Rh1 Sc1 Ti1 in P4/nmm
functional: r²SCAN
(ρλ)_max (worst transport axis): 32.4 ×10⁻¹⁶ Ω m²
degree of transport spin polarisation: 23 %

Nb1 Ni1 Ti4 in P4/mmm
functional: r²SCAN
density of states at the Fermi energy: 1.09 per eV per atom

La2 Mg1 O12 Sr2 Ti3 in P1
functional: r²SCAN
stiffness matrix element C44: 106 GPa
stiffness matrix element C55: 99.2 GPa
stiffness matrix element C66: 64.6 GPa
stiffness matrix element C14: 1.2 GPa
stiffness matrix element C15: -5.3 GPa
stiffness matrix element C16: -5.6 GPa

Cu1 O6 Sc1 Te1 in P42nm
functional: r²SCAN
G-modulus: 89.6 GPa
E-modulus: 231 GPa
Poisson's ratio: 0.29
ρ: 5.53 g cm⁻³
K: 180 GPa
elastic anisotropy index Aᵁ: 1.2

Cs3SrPb2Cl9 in P-3m1
functional: r2SCAN shifted to the HSE06 gap+SOC
long-wavelength refractive index: 1.80
ε_inf: 3.24
optical constant n at 589 nm: 1.86
long-wavelength Δn: 0.002
birefringence at a wavelength of 589 nm: 0.003
ν_d: 16

ScSi4B18C in C2/m
functional: r²SCAN
electron mass 21° off the ab-plane normal: 0.75 mₑ
electron mass parallel to the b-axis: 0.77 mₑ
electron effective mass along an axis tilted 7 degrees from [10−1]: 1.1 mₑ

Al1 Au1 V6 in Pm-3
functional: r²SCAN
average volume per atom: 14.3 A^3/atom

Ca2 Ru1 Zn3 in R-3m
functional: r²SCAN
(ρλ)_max (worst transport axis): 23.3 ×10⁻¹⁶ Ω m²

Ca4 Cu1 Rh2 Zn1 in P-6m2
functional: r2SCAN+rVV10
(ρλ)_max (worst transport axis): 22.3 ×10⁻¹⁶ Ω m²

(P3N5H5Cl4)(P2O2NCl4) in P-1
functional: r2SCAN+rVV10 shifted to the HSE06 gap
direct absorption edge (α = 1 μm⁻¹): 6.12 eV
calculated onset energy in excess of the band gap E_g: 0.57 eV
direct absorption edge (α = 10 μm⁻¹): 7.05 eV
589 nm absorption coefficient due to k-conserving transitions: 0.00 per μm
ideal solar conversion efficiency of a 0.5 micron thick PV cell without phonon-assisted absorption: 0.0 %

Ce6 O12 Pa1 in R-3
functional: r2SCAN+U
Ce local moment: 0.78 μ_B

Nb6VPd in I4/mmm
functional: r²SCAN
plasma energy ħω_p: 3.89 eV
rms Fermi velocity ⟨v_F²⟩^(1/2): 3.39 ×10⁵ m/s
ρλ: 12.1 ×10⁻¹⁶ Ω m²
minimum plasma energy ħω_p: 3.08 eV
highest plasma frequency ω_p in any direction: 4.23 eV
electrical resistivity times electron mean free path (ρ·λ) for transport along the best axis: 10.3 ×10⁻¹⁶ Ω m²

Ga2 P2 Rb2 S9 in Pmn21
functional: r2SCAN+rVV10 shifted to the HSE06 gap
long-wavelength refractive index: 2.09
ε_inf: 4.36
optical constant n at 589 nm: 2.17
long-wavelength Δn: 0.046
birefringence at a wavelength of 589 nm: 0.057
ν_d: 19

Al1 Pt4 Si3 Y2 in P-4m2
functional: r²SCAN
hyperbolic window width: 0.00 eV
⟨ε_2^inter⟩ (800–2500 nm): 28

Br6 Rb1 Sr1 V1 in P-31c
functional: r2SCAN+U+rVV10 shifted to the HSE06 gap
direct absorption edge (α = 1 μm⁻¹): 2.91 eV
calculated onset energy in excess of the band gap E_g: 0.10 eV
direct absorption edge (α = 10 μm⁻¹): 4.96 eV
589 nm absorption coefficient due to k-conserving transitions: 0.00 per μm
ideal solar conversion efficiency of a 0.5 micron thick PV cell without phonon-assisted absorption: 4.1 %

Ca2 Ga1 Sn4 in I4/mmm
functional: r²SCAN
shortest Ca–Ga distance: 3.11 Å
minimum Sn–Sn interatomic distance: 3.11 Å

Hf4 Ni3 Rh1 in Pmm2
functional: r²SCAN
stiffness matrix element C44: 69.2 GPa
stiffness matrix element C55: 4.8 GPa
stiffness matrix element C66: 84.4 GPa

Ag1 Ba4 Br1 I2 in P2/m
functional: r2SCAN+rVV10
D(E_F) with spin-orbit interaction: 0.51 per eV per atom

Co1 Er1 Ga1 in Pnma
functional: r²SCAN
colour parameter L*: 76
color coordinate a*: -1
CIE 1976 b* coordinate: 2
CIE 1976 a,b chroma: 2

C6 La1 Mn12 in R-3m
functional: r²SCAN
magnetic moment per atom: 0.26 Bohr magnetons per atom

La3IrIn3Si2 in P-62m
functional: r²SCAN
avg. Bader vol. (La): 23.0 Å³
avg. Bader vol. (Ir): 26.4 Å³
avg. Bader vol. (In): 22.3 Å³
avg. Bader vol. (Si): 27.7 Å³

Cs3 La1 N18 in P-1
functional: r²SCAN
E(VB) − E(VB−1): 0.01 eV

Cs1 Hg1 Pr1 Se3 in Cmcm
functional: r2SCAN+rVV10
VBM-referenced center of mass of the occupied Se 4p partial DOS: -1.54 eV

C12H30IKN6O6 in R-3
functional: r2SCAN+rVV10 shifted to the HSE06 gap
direct absorption edge (α = 1 μm⁻¹): 4.97 eV
calculated onset energy in excess of the band gap E_g: 0.08 eV
direct absorption edge (α = 10 μm⁻¹): 6.17 eV
589 nm absorption coefficient due to k-conserving transitions: 0.00 per μm
ideal solar conversion efficiency of a 0.5 micron thick PV cell without phonon-assisted absorption: 0.0 %